Formula, Space group, Method, Remark, Result
BaTiAg₂Sb₄, #99, PET-OMAD-S (machine-learned potential), without LO-TO splitting, highest Γ-point phonon frequency 199 cm⁻¹
LiFeRhO4, Imma, r2SCAN, -, maximum local spin moment 3.970 Bohr magnetons